* Ir1 O6 Y1 Zr1 (space group #14), no spin: r2SCAN volume 12.2 Å³ per atom